Computed values

When an ordered monolayer of the carboxylic acid C5H10O2 (R-COOH → RCOO* + H*, R = butyl, H* on a surface anion) on bare AlN(10-10) (3.24 molecules per nm², 1 per cell) is calculated with BEEF-vdW on rev-vdW-DF2 geometries (remark: not checked against measurements), the average reaction energy per adsorbate (uncoated surface and gas as reference, negative = favourable) is -4.56 eV.

We ran PBE0-D3(BJ) on r2SCAN+rVV10 geometries on the reaction Al-N + NH3 → Al-NH2 + H-N of one molecule with one Al-N bond in glassy Al3O3N (lowest located in a site search for this bond type) (remark: barely checked against measurements; a learned potential made the glass; probably about 0.2 eV too low, to judge by coupled cluster on molecules; the search is unsure in glasses with a metal; the molecule may have easier ways to react) and found that its energy of the transition state with respect to the separated reactants (free molecule and glass) is 0.95 eV.

We ran LAK ΔSCF on r2SCAN geometries on an O atom (bonded to 3 Al at 1.75 to 1.94 Å; 2.4 Å from the defect's centre; 3.0 Å into the amorphous Al2O3 from the electrode's outer plane) at an O vacancy (1.2 Å outside the electrode's outer plane) in a stack of Mo(110)/a-Al2O3/Mo(110) MIM structure with 6.2 added oxygen atoms per nm² (remark: atoms' shifts narrowly missed their lab check; one small model of the interface; the stack has a lower, rebuilt form; the oxide's binding energies are probably too high) and found that its O 1s XPS peak position in binding energy (EF = 0, calibrated to one measured peak) is 531.28 eV.

When the reconstructed (101) surface of α-cristobalite SiO2 with NH2, with 1.2 HCl per nm² adsorbed (in-plane supercell area: 1.63 nm2) is calculated with r2SCAN+rVV10 (remark: the surface is metastable, as it has a lower form), the average Bader charge on added H atoms coordinated to 1 N is 0.48 e and the d_H-N (avg.), added H bound to 1 N is 1.049 Å.

When an O atom (bonded to 1 In, 2 Ga and 1 Zn; to 1 In and 2 Ga without the defect; 3.61 Å from the defect) at interstitial H (charge +1; as a hydroxyl; nearest metals Zn at 2.4 Å, Ga at 2.4 Å, In at 2.4 Å, Zn at 2.6 Å and In at 2.7 Å) in a-InGaZnO (In:Ga:Zn = 2:1:3) is calculated with r2SCAN meta-GGA (remark: not checked against measurements; a learned potential made the glass; includes a lasting rearrangement of the glass; without the cell's charged background, about 0.2 eV higher per unit of positive charge; with the core hole its sign may differ), the initial-state oxygen 1s core-electron binding energy minus its mean value in the film without defects is 0.54 eV and the initial-state O 1s core-level binding energy shift relative to the same atom in the defect-free structure is 0.51 eV.

When the reaction H2O → OH* + H* (dissociative adsorption) on ML h-BN (computational cell spanning 1.35 nm^2) is calculated with transition-state theory on r2SCAN+rVV10 (remark: this method missed its lab check on barriers), the common logarithm of the reaction rate in s⁻¹ per open site under 1 Torr of reactant gas at 100 °C is -16.4, the common logarithm of the reaction rate in s⁻¹ per open site under 1 Torr of reactant gas at 200 °C is -12.5, the common logarithm of the reaction rate in s⁻¹ per open site under 1 Torr of reactant gas at 300 °C is -10.0, the common logarithm of the reaction rate in s⁻¹ per open site under 1 Torr of reactant gas at 400 °C is -8.3 and the log10 of the first-order rate constant in s⁻¹ for barrier crossing from the adsorbed state at 100 °C is -9.7.

When Bi on Si's site in Si2N2O (Cmc21) (charge 0, spin 1/2, about C1 symmetry, nucleus: Bi with 1 O at 2.10 Å and 3 N at 2.10 to 2.12 Å, part of the defect, 2.1 Å from the atom with the most spin) is calculated with r2SCAN on HSE06 geometries, the spin density integrated over the atom's Voronoi cell is 0.216 electrons.

We ran transition-state theory on HSE06//r2SCAN+rVV10 on Sb/1T-PtS2 monolayer (single adatom) (remark: the same calculation in r2SCAN+rVV10 missed its lab check on barriers; assumes that the spin changes freely along the path; functionals disagree on its spin; the prefactor is assumed, and may be tenfold off) and found that its jump rate per path along the easiest diffusion direction at 25 °C is 3.1e+10 s⁻¹, its jump rate per path along the easiest diffusion direction at 100 °C is 1.1e+11 s⁻¹ and its jump rate per path along the easiest diffusion direction at 250 °C is 5.3e+11 s⁻¹.

We ran r2SCAN meta-GGA on a substitutional Cl impurity at the C site paired with a substitutional Be impurity at the Si site (Cl_{C}–Be_{Si}) in 4H-silicon carbide (P6_3mc) (4H host, defect charge +1, C site (C–Si 4 × 1.89 Å) and Si site (Si–C 4 × 1.89–1.90 Å)) (remark: such values missed their lab check) and found that its initial-state Si 2p core-level binding-energy shift relative to the perfect crystal, averaged over 2 atoms 3.5 Å from the defect center is -0.01 eV, its initial-state Si 2p core-level binding-energy shift relative to the perfect crystal, averaged over 2 atoms 3.7 Å from the defect center is -0.01 eV and its initial-state C 1s core-level binding-energy shift relative to the perfect crystal, averaged over 3 atoms 4.1 Å from the defect center is 0.74 eV.

When the reaction Si3H8* → SiH3SiH2SiH2* + H* on Ru/Si-terminated CsCl-type RuSi(110) precovered with 12.3 F per nm² (0.97 nm² cell) is calculated with rev-vdW-DF2 (remark: this method missed its lab check on clean surfaces' barriers; the layer has a lower arrangement that the search missed; the surface itself rearranges; counts from the reactant's rearranged layer; may include a further rebuilding of the surface; the clean surface was searched harder than the layer), the transition-state energy relative to that on the clean surface, both referenced to the gas phase is 2.21 eV.

We ran r2SCAN meta-GGA on the recoil ejection of Cl from the surface of 1L MoS2 + 2.9 Cl nm⁻² (PKA: Cl with 2 Cl–Mo bonds to the surface, depth from topmost atom: 4.29 Å, direction: outward normal, cell: 1.40 nm², temperature: 0 K) and found that its average Cl-Mo bond length to the surface before the kick is 2.46 Å, its atoms-in-molecules (AIM) charge on the kicked Cl before the impulse is -0.47 e and its avg. Bader charge (bonded Mo neighbors, pre-kick) is 1.21 e.

We ran HISS on an O vacancy near the interface of orthorhombic HfO2(100) on amorphous SiO2 (0.6 Å into the amorphous SiO2 from interface 1, at a site bonded to 1 Hf + 1 Si) (remark: one site in one model; the same calculation in HSE06 missed its lab check) and found that its Hubbard U of the defect level, U_eff, with q = +1 as the middle charge state is -1.27 eV and its Hubbard U of the defect level, U_eff, with q = 0 as the middle charge state is 2.84 eV.

When an O atom (bonded to 1 In and 3 Zn; 2.90 Å from the defect) at an O vacancy (charge +2; the missing O was bonded to 1 In and 3 Zn; nearest metals Zn at 1.7 Å, Zn at 1.9 Å, Zn at 2.5 Å, In at 2.7 Å and Zn at 3.3 Å) in non-crystalline In-Zn oxide of metal composition In:Zn = 1:5 is calculated with HSE06 on r2SCAN geometries (remark: such values missed their lab check; a learned potential made the glass; includes a lasting rearrangement of the glass; the sign means little, as η is near 1), the C_Q (e²qQ/h) of ¹⁷O is 2.03 MHz.

We ran B3LYP-D4/C-PCM on the aqueous oxidation of the Ge-Si bond of Ge(OH)-Si at a corner of a ten-atom cage cut from silicon and capped with H, as on a (111) face, with Si elsewhere (a cluster model of SiGe) by H2O2 (multistep oxidation in 1 M etchant with 3 extra explicit solvent waters) (remark: this method missed its lab check; ωB97M-V's barriers for Ge and SiGe are far above those from measured etch rates) and found that its ΔG(lower → upper point) at T = 25 °C using the barrier-determining pair from ωB97M-V is 79.4 kJ/mol.

When a Hf atom (in C6H16HfN2; bonded to 2 N, and to 3 O of the surface) of the adsorbed product of the step O-H* + O-Hf(NEtMe)3* → (O)2Hf(NEtMe)2* + HNEtMe (earlier: Hf(NEtMe)4 binds at O-H and loses NEtMe as HNEtMe) on non-crystalline HfO2 carrying 6.7 OH per nm² of surface (adsorbed at a surface density of 0.84 × 10¹⁴ per cm²) is calculated with PBEsol ΔSCF on r2SCAN+rVV10 geometries (remark: its lab check passed, but had no case like this; one small patch, and a learned potential made the glass; the product may have lower forms; less sure for a transition metal in a compound), the ΔBE(Hf 4f7/2) vs. the substrate peak is -0.35 eV.

We ran r2SCAN meta-GGA on the 28 Zn atoms in amorphous In-Ga-Zn oxide (In:Ga:Zn = 2:1:2) (defect-free, quenched sample 7) (remark: not checked against measurements; a learned potential made the glass) and found that its standard deviation of the initial-state Zn 1s core-level shift across atoms is 0.28 eV, its minimum minus mean Zn 1s binding energy in the initial-state approximation is -0.45 eV and its highest Zn 1s binding energy shift from the atoms' average in the initial-state approximation is 0.73 eV.